Computed values

At the DFT (LDA) level, Xe (space group Im-3m) shows a ΔE vs. FCC of 12.08 meV/atom.